Computed values

tetragonal CuAl₃ (I4/mmm), Al-site Hg (Hg_Al) (site 1 of 2), 1 in 24 | TM | density of states N(E) averaged over approximately EF ± 0.4 eV: 0.369 states/eV per atom
orthorhombic Pt₂Co₃Cu₃ (C222) | r2SCAN meta-GGA | density of states N(E) averaged over approximately EF ± 0.4 eV: 0.629 states/eV per atom | spin polarization near the Fermi level: -56.28 % | GH: 53.82 GPa | modulus of elasticity (Hill average): 147.4 GPa | largest normal-mode wavenumber at the simulation cell's Brillouin-zone center: 259.9 cm-1 | largest local magnetic moment (spin contribution): 2.113 μ_B
orthorhombic Ga₆N₂As₃Sb (Pmm2) | AM05 | density of states N(E) averaged over approximately EF ± 0.4 eV: 0.089 states/eV per atom
monoclinic Rh₃Cu (C2/m) | PBEsol+U | density of states N(E) averaged over approximately EF ± 0.4 eV: 1.349 states/eV per atom
cubic Laves phase YCo₂ (Fd-3m) | DFT (PBEsol) | density of states N(E) averaged over approximately EF ± 0.4 eV: 1.209 states/eV per atom | spin polarization near the Fermi level: -54.43 % | largest local magnetic moment (spin contribution): 1.155 μ_B
tetragonal Ir₂Co₃ (I4/mmm), Ir-site Pd (Pd_Ir), 1 in 10 | HSE06 hybrid DFT (remark: doubtful: the cells may be in different spin or electronic states, so their differences needn't come from the stated change) | density of states N(E) averaged over approximately EF ± 0.4 eV: 0.486 states/eV per atom | spin polarization near the Fermi level: -8.37 % | net spin magnetisation per cell: 34.93 μ_B
Cu7Ge (Fm-3m), neutral Ge vacancy, 32-atom cell | DFT-LDA | density of states N(E) averaged over approximately EF ± 0.4 eV: 0.321 states/eV per atom
orthorhombic BaSrGe₂ (Pmc2₁) | HSE06 hybrid DFT | density of states N(E) averaged over approximately EF ± 0.4 eV: 0.285 states/eV per atom